{"formula": "Ru(CH3)(CO)2 adsorbed on Ru(0001)", "xc": "RPBE//rev-vdW-DF2", "remark": "the same calculation in rev-vdW-DF2 missed its lab check", "formation energy (against Ru(s), CH4(g), H2O(g) and H2(g)) [eV]": 4.51}
{"formula": "substitutional F at the O site in amorphous InGaZnO4", "case": "where the host O had bonds of 1.97 Å to Zn and 2.06, 2.20 and 2.21 Å to In, Fermi level at the bottom of the conduction band, with respect to 1/2 F2 and 1/2 O2", "xc": "HISS", "remark": "a learned potential made the glass; not checked against measurements; one site in one model", "formation energy (charge +1) [eV]": 0.05}